First-principles data

Rh2PbAs (Pmc21) | WC | calculated band gap: 0.00 eV
tetragonal Co-Rh-Zn compound Co4Rh5Zn (P4/mmm), +1% uniaxial strain along [100] | PBEsol | density of states within about 0.2 eV of the Fermi level: 1.517 states/eV per atom | spin polarisation near the Fermi level: -1.32 % | largest spin moment on one atom: 1.585 μB | energy relative to the unstrained cell: 0.901 meV/atom | uniaxial stress, positive in tension: 2.539 GPa
YTaBi2O8 (Immm) | SevenNet-0 (machine-learned potential) | bulk modulus: 130 GPa
rhombohedral Pb4CaTe5 (lead calcium telluride) (R-3m) | TM | electron effective mass: 0.18 electron masses
monoclinic Mn-Pt-Ni compound Mn2Pt2Ni7 (C2/m) | PET-OMat-S (machine-learned potential) | shear modulus (Hill average): 72.28 GPa | Young's modulus (Hill average): 190.7 GPa | Poisson's ratio (Hill average): 0.319 | longitudinal speed of sound in a polycrystal: 4.911 km/s | transverse speed of sound in a polycrystal: 2.532 km/s | elastic Debye temperature: 366.7 K
Nb2Fe2In (P4/mbm) | MACE-MPA-0 (machine-learned potential) | volume: 15.5 Å³ per atom
tetragonal Ti-Mo compound Ti3Mo4 (I4/mmm), -1.6% biaxial strain in the (001) plane | EAM (force field) | energy relative to the unstrained cell: 7.163 meV/atom | mean in-plane stress, positive in tension: -4.321 GPa
Pt8Cu3AgGa4 (Immm), at 5 GPa | r2SCAN | calculated band gap: 0.00 eV